{"compound": "CaNaFr2F6", "space_group": "Fm-3m", "method": "r2SCAN meta-GGA", "density of states at the Fermi level with spin-orbit coupling [per eV per atom]": 1.06}
{"compound": "Cu2Ta3N", "space_group": "P4_132", "method": "r2SCAN meta-GGA", "density of states at the Fermi level with spin-orbit coupling [per eV per atom]": 0.63, "spin-orbit-corrected cohesive energy E_coh [eV/atom]": 6.34}
{"compound": "Pt6LaGe3Si", "space_group": "P-6m2", "method": "r2SCAN meta-GGA", "density of states at the Fermi level with spin-orbit coupling [per eV per atom]": 0.28}
{"compound": "SnAu14Pd", "space_group": "Amm2", "method": "r2SCAN meta-GGA", "density of states at the Fermi level with spin-orbit coupling [per eV per atom]": 0.31}
{"compound": "IrCo5Mo2", "space_group": "Amm2", "method": "r2SCAN meta-GGA", "density of states at the Fermi level with spin-orbit coupling [per eV per atom]": 0.57}
{"compound": "Ga2Au3Y", "space_group": "C2/m", "method": "r2SCAN meta-GGA", "density of states at the Fermi level with spin-orbit coupling [per eV per atom]": 0.28}
{"compound": "Zn2Au3Li3", "space_group": "Immm", "method": "r2SCAN meta-GGA", "density of states at the Fermi level with spin-orbit coupling [per eV per atom]": 0.22}
{"compound": "MnCuAu6", "space_group": "C2/m", "method": "r2SCAN meta-GGA", "density of states at the Fermi level with spin-orbit coupling [per eV per atom]": 0.33}
{"compound": "AuCuPdLa", "space_group": "R3m", "method": "r2SCAN meta-GGA", "density of states at the Fermi level with spin-orbit coupling [per eV per atom]": 0.37}
{"compound": "Pt4PdMn5", "space_group": "Pmmm", "method": "r2SCAN meta-GGA", "density of states at the Fermi level with spin-orbit coupling [per eV per atom]": 0.09}
{"compound": "Rh5Hf2As", "space_group": "Pbam", "method": "r2SCAN meta-GGA", "density of states at the Fermi level with spin-orbit coupling [per eV per atom]": 0.07}
{"compound": "Zn5Ir2Ca5", "space_group": "C2/m", "method": "r2SCAN meta-GGA", "density of states at the Fermi level with spin-orbit coupling [per eV per atom]": 0.46, "spin-orbit-corrected cohesive energy E_coh [eV/atom]": 2.86}